{"compound": "V5W4Ru", "system": "(101) film, about 9 Å thick ({510} on the underlying cubic axes), with Ta for the outermost V", "method": "MS-PBEl", "work function Φ [eV]": 3.7}